Computed values

amorphous form of InGaZnO4, Zn atom (bonded to 5 O; 2.74 Å from the defect) at interstitial H (charge +1; as a hydroxyl; nearest metals Ga at 2.3 Å, Zn at 2.5 Å, Zn at 2.5 Å, In at 2.6 Å and Zn at 2.7 Å)
functional: HSE06 on r2SCAN geometries
remark: such values missed their lab check; a learned potential made the glass
QCC C_Q for Zn-67: -15.6 MHz